First-principles data

Q: What does PBEsol give for RbSiH2 (C2, no. 5) (biaxially strained by +1% in the (100) plane)?
A: The energy relative to the unstrained cell is 0.278 meV/atom and the mean in-plane stress, positive in tension is 0.193 GPa.

Task: estimate the r2SCAN result for SnCdAg2STe3 (Cm, no. 8) (-3% strain along [010], no Poisson relaxation).
Answer: energy relative to the unstrained cell 6.197 meV/atom and uniaxial stress, positive in tension -2.131 GPa

Q: What does LAK give for Al3NPAs (Imm2) (-0.5% uniaxial strain along [010])?
A: The energy relative to the unstrained cell is 0.238 meV/atom and the uniaxial stress, positive in tension is -0.841 GPa.

Q: What does HSE06 give for SnCo2Mn (Fm-3m, no. 225) ([110], [001] shear strain component = +2.25%) (remark: doubtful)?
A: The energy relative to the unstrained cell is 2.151 meV/atom and the shear stress is 2.076 GPa.

Task: estimate the MACE-MPA-0 (machine-learned potential) result for TiTa2Si3C6 (P3m1, no. 156) ([0001], [11-20] shear strain component = +1.2%).
Answer: energy relative to the unstrained cell 0.280 meV/atom and shear stress 0.615 GPa

Task: estimate the OFR2 result for trigonal BaSi2 (P-3m1) (+2.4% uniaxial strain along [0001], other dimensions held) (remark: doubtful).
Answer: energy relative to the unstrained cell 2.631 meV/atom

Q: What does PBEsol give for Sn2CaK2S4 (C2/m, no. 12) (biaxially strained by +2.4% in the (100) plane)?
A: The energy relative to the unstrained cell is 3.152 meV/atom and the mean in-plane stress, positive in tension is 0.683 GPa.

Task: estimate the PBEsol result for Al3GaSbAs3 (R3m, no. 160) (-3.6% strain along [1-100], no Poisson relaxation).
Answer: energy relative to the unstrained cell 12.59 meV/atom and uniaxial stress, positive in tension -4.715 GPa

Q: What does Hartree-Fock give for ZrHgCu2Se2Te2 (Fmm2, no. 42) (+2% biaxial (100) strain at constant perpendicular cell length)?
A: The energy relative to the unstrained cell is 4.797 meV/atom and the mean in-plane stress, positive in tension is 1.112 GPa.

Q: What does r2SCAN give for GeSiN2O (Cm, no. 8) (biaxially strained by +1% in the (001) plane)?
A: The energy relative to the unstrained cell is 2.021 meV/atom and the mean in-plane stress, positive in tension is 2.802 GPa.

Task: estimate the PET-OMAD-S (machine-learned potential) result for Ba6NaCd2In3 (Immm) (+2% biaxial strain in the (010) plane, other dimensions held).
Answer: energy relative to the unstrained cell 4.078 meV/atom and mean in-plane stress, positive in tension 0.827 GPa

Task: estimate the PBEsol result for 2H-CuScO2 (P6_3/mmc, no. 194) (-1% [1-100] uniaxial strain).
Answer: energy relative to the unstrained cell 0.705 meV/atom and uniaxial stress, positive in tension -1.802 GPa